DFT results

* C1 N1 Ta1 W1 (Pmm2), B_C center, 1/8 substitution: DFT-r2SCAN (remark: doubtful: it includes the strain energy of another functional's geometry) substitutional energy 0.90 eV